Computed values

| Compound | System | Functional | Remark | Formation energy with Ru(s), CH4(g) and H2(g) as reference states [eV] |
|---|---|---|---|---|
| Ru(cyclo[CCHCHCHCH]) adsorbed on Ru(0001) precovered with 3.9 N per nm² | A = 1.02 nm² | r2SCAN+rVV10//rev-vdW-DF2 | the same calculation in rev-vdW-DF2 missed its lab check on clean surfaces; the layer rearranges into a higher form than its reference, and a lower one may exist; the search may have missed a lower arrangement of the layer | 6.76 |